DFT results

Calculations on Ge substituting for As (site 3 of 4) in CoPdAs6 (space group C2/m) (1 in 24) with r2SCAN+rVV10 yield a substitution energy of -0.15 eV.
Calculations on a neutral missing Cu atom (v$_\text{Cu}$) (site 3 of 3) in RuCu$_3$Al$_8$ (space group C222) (cell size N$_{atoms}$ = 36) with r2SCAN yield a DOS near E$_F$ (about ±0.4 eV) of 0.391 states/eV per atom.
Calculations on K$_2$NiTe$_2$ (space group C2/m) with PBEsol (remark: doubtful: the gap is so narrow that the bands may be inverted) yield an effective mass of electrons of 0.47 m0.
With PBEsol+SOC, we obtain for Sb substituting for Pb (site 1 of 2) in Pb3SnSe4 (space group Pmn21) (1 in 12) (remark: doubtful: it includes the strain energy of another functional's geometry) a substitution energy of 0.79 eV.
With HSE06, we obtain for the (010) surface of MgLa2ZrO6 (space group P21/c) (11.5 Å film) an ionisation energy of 6.43 eV.
With PET-OMAD-S (machine-learned potential), we obtain for NbRhAl$_2$ (space group P4/mmm) a VRH shear modulus G of 80.33 GPa, a Young's modulus (Voigt–Reuss–Hill average) of 207.0 GPa, a C$_{11}$ of 273.4 GPa, a C$_{12}$ of 98.85 GPa, a C$_{13}$ of 129.6 GPa and a C$_{33}$ of 208.9 GPa.
Calculations on Ti$_2$Cr$_2$CN$_3$(11-20) surface (space group R-3m) (5.9 Å thick film) with r2SCAN yield a DOS near E$_F$ (about ±0.2 eV) of 0.531 states/eV per atom, a near-E$_F$ spin polarization of 11.05 % and a maximum spin magnetic moment on a single atom of 2.138 Bohr magnetons.
Calculations on W$_3$OsS$_4$ (space group P-1) with r2SCAN yield an average volume per atom of 16.1 Å³/atom.
Calculations on a Sn atom occupying an As lattice site (Sn$_\text{As}$) in KDP-type H$_6$AsNO$_4$ (1 of 4 replaced) with HSE06 yield a computed largest spacing between adjacent energy levels near the Fermi level of 4.759 eV, a computed highest occupied to lowest unoccupied eigenvalue gap of 0.000 eV and a net spin magnetization integrated over the cell of 1 Bohr magnetons.
With PBEsol, we obtain for a neutral H vacancy in Sr4N2HBr (space group R-3m) (32-atom cell) a computed largest spacing between adjacent energy levels near the Fermi level of 0.859 eV and a computed highest occupied to lowest unoccupied eigenvalue gap of 0.859 eV.
Calculations on a Sb atom occupying a Sn lattice site (Sb$_\text{Sn}$) (site 1 of 2) in ordered Mg$_{1.5}$Zn$_{0.5}$SnO$_3$ (space group Pm) (1 of 4 replaced) with r2SCAN+D3(BJ) yield a computed largest spacing between adjacent energy levels near the Fermi level of 1.006 eV and a computed highest occupied to lowest unoccupied eigenvalue gap of 0.000 eV.
With TM, we obtain for an atomically thin sheet of TaMoS$_2$Te$_2$ (remark: doubtful) a work function φ of 4.89 eV.
With r2SCAN, we obtain for Zr$_3$Ta$_2$AlC$_2$ (space group P3m1) a DOS near E$_F$ (about ±0.4 eV) of 0.593 states/eV per atom.
Calculations on In$_6$P$_2$As$_3$Sb (space group P3m1) with r2SCAN yield a length of lattice vector a of 3.989 Å and a lattice parameter c of 20.11 Å.
With PBEsol, we obtain for UAsTe(100) surface (space group P4/nmm) (4.1 Å thick film) a magnetic moment of 0.33 Bohr magnetons per atom.
Calculations on La$_6$CN$_2$ (space group P-1) with PBEsol yield a frequency of the lowest Γ-point optical mode (negative values denote imaginary frequencies) of 63.18 cm⁻¹.
With PBEsol, we obtain for Zr2WGe2 (space group P4/mbm) a bulk modulus K of 174 GPa.
With PBEsol, we obtain for Zr$_5$TiNbBi (space group Amm2) a transverse wave speed c$_T$ in a polycrystalline solid of 1.948 km/s and a Debye temperature from elastic wave velocities of 236.7 K.
Calculations on Ca2LaNi (space group P4mm) with HSEsol yield a computed E$_{gap}$ of 0.00 eV.
With HSE06, we obtain for Pt$_4$Ag(100) surface (space group I4/m) (9.4 Å thick film) a work function φ of 5.23 eV.
With r2SCAN, we obtain for ZnAl$_4$As$_4$Se (space group R3m) a computed E$_{gap}$ of 1.84 eV.
With PBEsol, we obtain for Ti$_4$Nb$_4$Zn(100) surface (space group I4/mmm) (9.4 Å thick film) a computed E$_{gap}$ of 0.00 eV.
Calculations on MoRu$_3$Al$_2$(110) surface (space group P4/mmm) (8.4 Å thick film) with r2SCAN yield a work function φ of 4.76 eV.
With PBEsol, we obtain for TiCuAl4 (space group I4/mmm) a C$_{33}$ of 186.4 GPa, a C$_{44}$ of 57.37 GPa and a Voigt-Reuss-Hill Poisson ratio ν$_{VRH}$ of 0.274.